{"compound": "InSbSe2Te", "system": "freestanding sheet", "method": "PBE+D4+SOC", "calculated direct band gap [eV]": 1.010}